AuAgCaSiTe3Se (P1) / evGW@r2SCAN / computed bandgap energy 2.27 eV
HfBaAs2O8 (P-3m1), keeping the BaHfP2O8 lattice / LMBJ / computed bandgap energy 6.84 eV
indium monoarsenide (P63/mmc) / HSE12s / computed bandgap energy 0.00 eV [measured: InAs (phase not stated): band gap 0.36 eV (300 K, thermal band gap)]
Nb-Ru compound Nb3Ru (Pm-3n), under uniaxial strain of -0.5% in the [111] direction / HSE06 / computed bandgap energy 0.00 eV
Hf3PN (Cmcm) / optPBE-vdW / computed bandgap energy 0.00 eV
Sr2HfMoO6 (strontium hafnium molybdenum oxide) (Fm-3m) / PBEsol+DMFT / computed bandgap energy 0.00 eV
VPtSe4 (vanadium platinum selenide) (C2/m) / MS2 / computed bandgap energy 0.00 eV
HgLi2GeS2Se2 (Fmm2), under biaxial strain of +2% in the (001) plane / DSH / computed bandgap energy 2.51 eV
La10Ag8ZnAu (I4/mmm) / HSE06 / computed bandgap energy 0.00 eV
NbMoTe4 (niobium molybdenum telluride) (P-3m1) / HSE06 / computed bandgap energy 0.00 eV
In4BPSb4 (R3m) / HSE06 / computed bandgap energy 0.00 eV
ScNaAsH (P63mc), keeping the NaAlAsH lattice / r2SCAN / computed bandgap energy 1.99 eV